GaAlAsSb in R3m, +1% biaxial strain in the (0001) plane by DFT (PBE) → a-axis length 4.289 Å, cell parameter along the c axis 20.67 Å, density 4.439 g/cc, average nearest-neighbor distance 2.553 Å, smallest first-neighbour distance of gallium 2.591 Å, longest Ga bond length in the first coordination shell 2.689 Å